Simulation summary

| Crystal | System | Theory | Remark | ¹⁷O C_Q [MHz] | Electric-field-gradient (EFG) asymmetry η |
|---|---|---|---|---|---|
| a-InGaZnO₄ (low density, 5.24 g/cc) | O atom (bonded to 2 Ga and 1 Zn at 1.81 to 1.95 Å), defect-free, quenched sample 1 | r²SCAN | such values missed their lab check; a learned potential made the glass | 5.18 | 0.21 |